First-principles data

Ru (P63/mmc), Te on Ru's site at the I1 stacking fault on (0001)
functional: r²SCAN
Bader charge of Te at the site nearest the fault plane: 0.10 e
distance between tellurium and its closest atom, for Te on the site nearest the fault plane: 2.726 Å
Bader charge on Te in the bulk-like region far from the fault: 0.17 e
shortest interatomic distance to Te at a site far from the fault: 2.7 Å
relaxation volume far from the fault: 6.2 Å3